Computed values

* TiN/AlN (8 ML)/GaN under −2.4% strain with In in plane 3 of the channel: PBEsol (remark: planes in order from the GaN) sheet density 15.4 10¹²/cm², least buckling of a nitride plane 0.60 Å, depth of the electron gas 5.78 Å, subband splitting 1.17 eV
* NbN/AlN (8 ML)/GaN under −2.4% strain with In in plane 4 of the channel: PBE (remark: planes in order from the GaN) sheet density 21.5 10¹²/cm², mean barrier height 1.84 eV, least buckling of a nitride plane 0.61 Å, depth of the electron gas 8.18 Å, subband splitting 1.19 eV
* −1.2%-strained GaN heterostructure with five AlN and then three GaN monolayers, a top layer of MoN and indium in plane 2 of the channel: PBEsol (remark: planes in order from the GaN) sheet density 14.9 10¹²/cm², mean barrier height 1.37 eV, least buckling of a nitride plane 0.58 Å, depth of the electron gas 3.64 Å, subband splitting 0.939 eV